Computed values

## MgHg₂PbTe₂S₂ (space group C2)
hybrid DFT (HSE06) results
remark: doubtful: it includes the strain energy of another functional's geometry
formation energy referenced to the I4̄ phases of PbHg₂MgTe₄ and PbHg₂MgS₄: 8.981 meV per atom